Computed values

formula & space group & system & theory & remark & E_form [eV] \\
\hline
MoSi2-type Ti2Pd & I4/mmm & neutral Pd vacancy, Pd-rich & r2SCAN meta-GGA & - & 2.2 \\
Cu3Au-type Cu3Pd & - & neutral Cu vacancy, Cu-rich & r2SCAN meta-GGA & - & 1.2 \\
InSiTe & R-3m & neutral Si vacancy, Si-rich & r2SCAN+rVV10 & - & 1.0 \\
WMoSe4 & P-6m2 & neutral Mo vacancy, Mo-rich & r2SCAN+rVV10 & - & 6.1 \\
YPdGe & Imm2 & neutral Ge vacancy, site 4d at 0 0.09 0.7, Ge-rich & r2SCAN meta-GGA & - & 2.6 \\
Ba4Nb2O9 & P63/m & neutral O vacancy, site 6h at 0.47 0.04 0.25, O-rich & r2SCAN meta-GGA & - & 5.7 \\
Cs2LiNbS4 & P-1 & neutral Nb vacancy, Nb-rich & r2SCAN+rVV10 & ends as S on Nb's site beside a vacancy of S & 6.0 \\
NbO4Ru & I41md & neutral Nb vacancy, Nb-rich & r2SCAN meta-GGA & - & 8.4 \\
BaBiNbO6 & P-31c & neutral Bi vacancy, Bi-rich & r2SCAN meta-GGA & - & 6.3 \\
Cd4HgSe5 & R3m & neutral Hg vacancy, Hg-rich & r2SCAN+rVV10 & - & 2.0 \\
GaAlAsP & R3m & neutral P vacancy, P-rich & r2SCAN meta-GGA & - & 4.2 \\
Ge2SeS & Pmc21 & neutral S vacancy, S-rich & r2SCAN+rVV10 & - & 2.5 \\